Simulation summary

Calculations on MnSn2 (I4/mcm) (+2.4% biaxial strain in the (110) plane, other dimensions held) with mBEEF yield a magnetization M of 1.21 Bohr magnetons per atom.

With r²SCAN+D3(BJ), we obtain for hexagonal ZrVS₂Se₂ (P-6m2) a ΔE_f of -1.12 eV/atom.

Calculations on orthorhombic IrPt₂AgAl₄ (Pmmm) with r²SCAN yield a ΔE_f of -0.75 eV/atom.

With GGA-PBEsol, we obtain for rhombohedral MgZnO₂ (R-3m) a static dielectric constant ε_0 of 16.2.